Calculated properties

vdW-DF2 run on tetragonal NiPtSi2(1 1 0) surface (space group No. 99), 9.2 Å thick film (remark: doubtful: it includes the strain energy of another functional's geometry) finished: specific surface energy = 0.25 J/m2
SevenNet-0 (machine-learned potential) run on orthorhombic PtRu5 (space group No. 59) finished: enthalpy of formation = 0.02 eV per atom
PBE run on CsBr (space group I4/mmm), S substituting for Br, under -1.5% of biaxial strain in the (001) plane, 1 in 16 finished: total magnetic moment per cell = 1 μ_B
r²SCAN run on tetragonal AlCuCo(1 1 0) surface (space group No. 107), 4.0 Å thick film finished: net magnetization = 0.50 μB/atom
r²SCAN run on monoclinic SnSiGe2 (space group No. 6), neutral vacancy on the Ge sublattice (site 6 of 6), 24-site supercell, all Δμ = 0 relative to the elemental phases (remark: doubtful: it includes the strain energy of another functional's geometry) finished: energy of formation = 1.80 eV
PET-MAD-S 1.6 (machine-learned potential) run on tetragonal Al2CuTi(1 1 0) surface (space group No. 123), 8.1 Å thick film finished: specific surface energy = 1.57 J/m2
r²SCAN run on rhombohedral Ti2Hf2CN3(11-20) surface (space group No. 166), 6.3 Å thick film finished: density of states N(E) averaged over approximately E_F ± 0.2 eV = 0.450 states/eV per atom
PBE0@PBE run on tetragonal PbF4 (space group No. 139), free-standing 2D crystal, 1-layer slab finished: calculated smallest direct gap = 5.832 eV
PBE run on rhombohedral GaScIn2O6 (space group No. 146) finished: calculated E_gap = 2.25 eV
HSE06 run on Cd3SSe2 (space group Cm), neutral Cd vacancy (site 4 of 6), 36-atom cell finished: calculated largest eigenvalue gap in the neighborhood of the Fermi level = 1.330 eV, largest atomic spin magnetic moment = 0.296 μ_B
r²SCAN run on cubic InLi3(1 1 0) surface (space group No. 225), 9.4 Å thick film (remark: doubtful: it includes the strain energy of another functional's geometry) finished: specific surface energy = 0.68 J/m2
r2SCAN+D3(BJ) run on monoclinic PtSnS2Se2 (space group No. 10), free-standing 2D crystal, 2-layer-thick film finished: VBM depth below vacuum = 6.13 eV